formula; space group; method; result
intermetallic ScNiRhPt; Pmmm; r2SCAN meta-GGA; "absolute value of the nuclear quadrupole coupling constant of nickel 5.19 MHz; highest nuclear quadrupole resonance frequency of nickel 2.90 MHz; zz component of the Rh electric-field-gradient tensor in its principal axis system -6.43 ×10²¹ V/m²; EFG asymmetry (Rh) 0.44"
zinc beryllium sulfide (ZnBeS2); P3m1; r2SCAN shifted to the HSE06 gap; "long-wavelength refractive index 2.25; ε∞ 5.07; refractive index at 589 nm 2.32; long-wavelength refractive-index anisotropy 0.053; birefringence value (Δn) at λ = 589 nm 0.060; constringence 27"
rock-salt SnS; Fm-3m; r2SCAN meta-GGA; DOS at EF 0.013 per eV per atom
tantalum nickel sulfide (TaNiS3); P21/m; r2SCAN+rVV10; "mean atoms-in-molecules (AIM) basin volume for Ni 12.0 Å³; mean atoms-in-molecules (AIM) basin volume for Ta 12.1 Å³; mean atoms-in-molecules (AIM) basin volume for S 23.5 Å³"
barium silver silicide (BaAgSi); P213; r2SCAN meta-GGA; "zz component of the Si electric-field-gradient tensor in its principal axis system -0.41 ×10²¹ V/m²; EFG asymmetry (Si) 0.00"
NaGa2Br3; I4/mmm; r2SCAN+rVV10; E_form -0.9 eV per atom
β-VO(SO4); Pnma; r2SCAN+U; average electron effective mass 1.70 m₀
Ba2MgSb2; Cmc21; r2SCAN+rVV10 shifted to the HSE06 gap; "na(589 nm) 4.00; index of refraction for b-polarized light (589 nm) 3.78; n (E ∥ c, λ = 589 nm) 3.94"
intermetallic Y6Pd13Al4; Im-3m; r2SCAN meta-GGA; "per-atom electron population of the occupied Y(4d) states 1.9; occupied Y 4d band centre relative to EF -2.75 eV; per-atom electron population of the occupied Pd(4d) states 9.3; occupied Pd 4d band centre relative to EF -3.57 eV; per-atom electron population of the occupied Al(3p) states 2.1; occupied Al 3p band centre relative to EF -3.37 eV"
Ba3Lu2O5S; P4/mmm; HSE06 hybrid DFT; "computed Eg^dir 3.94 eV; computed Eg (with SOC) 3.90 eV"
Cs2VO4H; Cmc21; HSE06 hybrid DFT; computed energy gap 5.2 eV
strontium lanthanum rhodium oxide (Sr3LaRhO6); R-3c; r2SCAN meta-GGA; "ratio of bulk to shear moduli (K/G) 1.97; longitudinal elastic wave velocity (vl) 5.52 km/s; sound velocity vT (shear mode) 3.04 km/s; average sound velocity 3.39 km/s; Debye characteristic temperature 411 K; amorphous limit of the lattice thermal conductivity 1.1 W m-1 K-1"
lanthanum palladium copper antimonide (La2Pd4CuSb3); P-4m2; r2SCAN meta-GGA; DOS at EF with SOC 0.35 per eV per atom
ScMn2SiC; Cmcm; r2SCAN meta-GGA; "ε2^inter(0.5 eV) 40; ε2^inter(0.75 eV) 31; ε2^inter(1 eV) 29; ε2^inter(1.25 eV) 26; ε2^inter(1.5 eV) 20; ε2^inter(2 eV) 20"
Nb5Bi4; I4/m; r2SCAN meta-GGA; resistivity–mean free path product along the worst axis 29.5 ×10⁻¹⁶ Ω m²
Li2Cd2SbP; R3m; r2SCAN meta-GGA; "shortest Li–P distance 2.61 angstrom; shortest Cd–P distance 2.63 angstrom; shortest Li–Sb distance 2.82 angstrom"
CoPt2Se6; C2/m; r2SCAN+rVV10; "unscreened free-carrier plasma energy ħω_p 2.20 eV; minimum Drude plasma frequency over polarization directions 1.49 eV; lowest plasmon energy 20.91 eV; solar absorptance of an opaque sample 56 %; visible light transmittance of a 10 nm film 26 %; bandwidth of hyperbolic dispersion 0.00 eV"
intermetallic YIrZn2; Pnma; r2SCAN meta-GGA; "absorption cross section per unit volume of a small sphere in water from 400 to 700 nm 14 μm²/μm³; absorption cross section per unit volume of a small sphere in water from 700 to 1350 nm 6.3 μm²/μm³"
SnAs4Te7; P-3m1; r2SCAN+rVV10; "shear modulus μ 24.7 GPa; elastic modulus 60.5 GPa; Poisson's ratio ν 0.22; ρ 6.34 g/cm3; bulk modulus 32.5 GPa; universal anisotropy index (5G_V/GR + KV/KR − 6) 2.1"
K2Al(SO4)F3; Pbcn; r2SCAN meta-GGA; "average QTAIM charge of K 0.91 e; average QTAIM charge of Al 2.63 e; average QTAIM charge of S 4.09 e; average QTAIM charge of O -1.47 e; average QTAIM charge of F -0.89 e"
Sc3Hf4NbN8; R-3m; r2SCAN meta-GGA; "ε2^inter(3 eV) 2.2; ε2^inter(5 eV) 4.0"
MgNiP2O7; C2; r2SCAN+U; VB1–VB2 splitting in the spin channel of the VBM 0.00 eV
Ca5Ag2In; I4/mcm; r2SCAN meta-GGA; E_form -0.4 eV per atom
PbN2S2; P212121; r2SCAN+rVV10; "per-atom electron population of the occupied Pb(6s) states 1.9; occupied Pb 6s band center relative to the valence band maximum -6.71 eV; per-atom electron population of the occupied Pb(6p) states 1.3; occupied Pb 6p band center relative to the valence band maximum -3.13 eV; per-atom electron population of the occupied N(2p) states 3.7; occupied N 2p band center relative to the valence band maximum -3.86 eV"